DFT results

* Sr7MgAl12O24Se2 [R3m], (10-14) surface: r2SCAN surface energy 1.3 J/m2
* triclinic MoGa15Ge4Sb8Te4 [P1, #1], (1-11) face: r2SCAN+rVV10 surface energy 0.8 J/m2
* Mg4Sb2O9 [P-1], (010) surface: r2SCAN surface energy 1.3 J/m2
* Ti6Ni7Ga16 [Fm-3m], (111) surface, no spin: r2SCAN surface energy 1.5 J/m2
* monoclinic Pb4TiO6 [Cc, #9], (110) face: r2SCAN surface energy 0.3 J/m2
* inverse spinel nickel ferrite [Imma, #74], (013) face: r2SCAN+U+rVV10 surface energy 1.8 J/m2
* triclinic Zr5C4 [P-1, #2], (1-31) face: r2SCAN surface energy 1.9 J/m2
* orthorhombic ThWSi2 [Pnma, #62], (101) face: LDA surface energy 2.0 J/m2